formula; space group; system; functional; remark; result
VSbO2F6; P-1; electrons; HSE06 + spin-orbit coupling; The electrons are so heavy that they may hop rather than move in bands, which the calculation assumes; "thermopower at 900 K for a doping level of 1e+18 cm⁻³ -804 uV/K; thermopower at 900 K for a doping level of 1e+19 cm⁻³ -606 uV/K; thermopower at 900 K for a doping level of 1e+20 cm⁻³ -407 uV/K; thermopower at 900 K for a doping level of 1e+21 cm⁻³ -205 uV/K"
K5AuAs2; P63/mmc; electrons; r2SCAN + spin-orbit coupling; The undoped crystal's own electrons and holes change the coefficient by 10 μV/K or more up to 10¹⁸ per cm³ at 900 K, and the second set's often at heavier doping and lower temperature too. Those values hang on the gap, and on giving electrons and holes the same relaxation time. r2SCAN usually makes a gap too narrow. HSE06 gives these bands a gap of 1.00 eV; "thermopower at 900 K for a doping level of 1e+18 cm⁻³ -379 uV/K; thermopower at 900 K for a doping level of 1e+19 cm⁻³ -291 uV/K; thermopower at 900 K for a doping level of 1e+20 cm⁻³ -130 uV/K"
NaNbO3; R3c; electrons; HSE06 + spin-orbit coupling; -; "thermopower at 900 K for a doping level of 1e+18 cm⁻³ -797 uV/K; thermopower at 900 K for a doping level of 1e+19 cm⁻³ -599 uV/K; thermopower at 900 K for a doping level of 1e+20 cm⁻³ -402 uV/K; thermopower at 900 K for a doping level of 1e+21 cm⁻³ -213 uV/K"
Ag2CuSbS4; I-42m, #121; electron carriers; r2SCAN + spin-orbit coupling; The undoped crystal's own electrons and holes change the coefficient by 10 μV/K or more up to 10¹⁸ per cm³ at 300 K, up to 10¹⁹ at 600 K and up to 10²⁰ at 900 K, and the second set's often at heavier doping and lower temperature too. Those values hang on the gap, and on giving electrons and holes the same relaxation time. r2SCAN usually makes a gap too narrow. HSE06 gives these bands a gap of 0.68 eV; "thermopower at 900 K for a doping level of 1e+18 cm⁻³ -63 uV/K; thermopower at 900 K for a doping level of 1e+19 cm⁻³ -79 uV/K; thermopower at 900 K for a doping level of 1e+20 cm⁻³ -148 uV/K"
Bi2ScAlO6; P21/c, #14; mobile holes (h⁺); HSE06 + spin-orbit coupling; -; "thermopower at 900 K for a doping level of 1e+18 cm⁻³ 744 uV/K; thermopower at 900 K for a doping level of 1e+19 cm⁻³ 546 uV/K; thermopower at 900 K for a doping level of 1e+20 cm⁻³ 349 uV/K; thermopower at 900 K for a doping level of 1e+21 cm⁻³ 163 uV/K"
double perovskite Ca2AlTaO6; -; electron carriers; r2SCAN + spin-orbit coupling; -; "thermopower at 900 K for a doping level of 1e+18 cm⁻³ -774 uV/K; thermopower at 900 K for a doping level of 1e+19 cm⁻³ -576 uV/K; thermopower at 900 K for a doping level of 1e+20 cm⁻³ -379 uV/K; thermopower at 900 K for a doping level of 1e+21 cm⁻³ -192 uV/K"
molybdenum trioxide-II; -; mobile holes (h⁺); r2SCAN + spin-orbit coupling; -; "thermopower at 900 K for a doping level of 1e+18 cm⁻³ 788 uV/K; thermopower at 900 K for a doping level of 1e+19 cm⁻³ 590 uV/K; thermopower at 900 K for a doping level of 1e+20 cm⁻³ 392 uV/K; thermopower at 900 K for a doping level of 1e+21 cm⁻³ 198 uV/K"
hawleyite (cadmium sulfide); -; mobile holes (h⁺); r2SCAN + spin-orbit coupling; -; "thermopower at 900 K for a doping level of 1e+18 cm⁻³ 750 uV/K; thermopower at 900 K for a doping level of 1e+19 cm⁻³ 552 uV/K; thermopower at 900 K for a doping level of 1e+20 cm⁻³ 355 uV/K; thermopower at 900 K for a doping level of 1e+21 cm⁻³ 170 uV/K"
AgC3N2H6S; P-1; holes; r2SCAN + spin-orbit coupling; -; "thermopower at 900 K for a doping level of 1e+18 cm⁻³ 802 uV/K; thermopower at 900 K for a doping level of 1e+19 cm⁻³ 603 uV/K; thermopower at 900 K for a doping level of 1e+20 cm⁻³ 405 uV/K; thermopower at 900 K for a doping level of 1e+21 cm⁻³ 206 uV/K"
Sr(AsF6)F; P-1, #2; electron carriers; r2SCAN + spin-orbit coupling; -; "thermopower at 900 K for a doping level of 1e+18 cm⁻³ -638 uV/K; thermopower at 900 K for a doping level of 1e+19 cm⁻³ -440 uV/K; thermopower at 900 K for a doping level of 1e+20 cm⁻³ -246 uV/K; thermopower at 900 K for a doping level of 1e+21 cm⁻³ -81 uV/K"
In2O(AsO4); P-1, #2; electron carriers; r2SCAN + spin-orbit coupling; -; "thermopower at 900 K for a doping level of 1e+18 cm⁻³ -627 uV/K; thermopower at 900 K for a doping level of 1e+19 cm⁻³ -429 uV/K; thermopower at 900 K for a doping level of 1e+20 cm⁻³ -235 uV/K; thermopower at 900 K for a doping level of 1e+21 cm⁻³ -75 uV/K"
huntite-type yttrium gallium borate; -; electron carriers; HSE06 + spin-orbit coupling; -; "thermopower at 900 K for a doping level of 1e+18 cm⁻³ -652 uV/K; thermopower at 900 K for a doping level of 1e+19 cm⁻³ -455 uV/K; thermopower at 900 K for a doping level of 1e+20 cm⁻³ -268 uV/K; thermopower at 900 K for a doping level of 1e+21 cm⁻³ -111 uV/K"